compound	space group	system	theory	remark	formation energy per atom [eV/atom]
orthorhombic C4 Nb1 W2 Zr1	Imma	Imma ordering, 46% unlike pairs	DFT (PBEsol)	-	-0.4
1T-tantalum(IV) telluride	P-3m1	-	RPA@r2SCAN	-	-0.4
Rb3TeO3F3	R3	-	DFT (PBEsol)	-	-2.0
YRu2GeC	Cmcm	-	DFT (PBEsol)	-	-0.5
rhombohedral Mo5 Ta3	R32	-	DFT-LDA	doubtful: it includes the strain energy of another functional's geometry	0.0
hexagonal Au1 B4 Mg1	P6/mmm	-	DFT (r2SCAN)	-	0.3
B2PN	I-42d	-	RPA@r2SCAN	-	-0.5
rhombohedral C3 N1 V1 Zr3	R3m	-	optB86b-vdW	doubtful: it includes the strain energy of another functional's geometry	-1.1
tetragonal HgMoO4 (mercuric molybdate)	I41/a	-	rVV10	-	-1.6
orthorhombic As1 Cd1 Eu2 Sb1	Cmc21	-	DFT (PBEsol)	-	-0.9
monoclinic Cs1 Cu2 Rb3 Sn2	Pm	-	PET-OMAD-S (machine-learned potential)	-	0.0
hexagonal Na1 P1 Rb2	P63/mmc	-	vdW-DF3-opt2	-	-0.3
tetragonal Sn2 V1 W5	P-4m2	-	DFT (PBEsol)	-	0.2
monoclinic As3 F3 Ga4	Cm	-	DFT-LDA	doubtful: it includes the strain energy of another functional's geometry	-1.2
tetragonal Al4 Co1 Ni1 W2	P4mm	-	rVV10	doubtful: it includes the strain energy of another functional's geometry	-0.2
CaCo2Si2	I4/mmm	-	MS0	-	-0.5
orthorhombic Ga1 Ir4 Mn3	Pmmm	-	hybrid DFT (HSE06)	doubtful: it includes the strain energy of another functional's geometry	-0.2
trigonal C1 Si1 Ti1 V1	P-3m1	-	DFT (r2SCAN)	-	-0.8
Ir4Zn3Sn	I4/mmm	-	SevenNet-0 (machine-learned potential)	-	-0.2
rhombohedral As5 B1 Ga1 In3	R3m	-	DFT (r2SCAN)	-	-0.1
Zn4Hg2S5Se	P3m1	-	DFT (PBEsol)	-	-0.6
orthorhombic La1 Pb2 Pd1	Cmcm	-	DFT (r2SCAN)	-	-0.6
hexagonal Al1 B5 N5 P1	P-6m2	-	rev-vdW-DF2	-	0.9
tetragonal Cu3 Ir1 Sc4	I4/mmm	I4/mmm ordering, 50% unlike pairs	hybrid DFT (HSE06)	doubtful: it includes the strain energy of another functional's geometry	-0.5
CSe2	Pbcn	-	rVV10	-	0.7
rhombohedral Co6 Ir1	R-3m	-	DFT (PBEsol)	-	0.1
tetragonal Fe5 Pt3	P4/mmm	-	SevenNet-l3i5 (machine-learned potential)	-	-0.2
monoclinic C5H4N2Se2	P21/m	-	r2SCAN+D3(BJ)-ATM	-	0.1
tetragonal Cu1 Mg5	P4/mmm	-	DFT (PBEsol)	-	0.0
monoclinic Co1 Ni2 Ru1	Pm	-	BEEF-vdW	doubtful: it includes the strain energy of another functional's geometry	0.1
hexagonal Al2 Pt1 Sc6	P-62m	-	DFT (PBEsol)	-	-0.5
Ca2Ni4AgSb3	P-4m2	-	DFT (PBEsol)	-	-0.5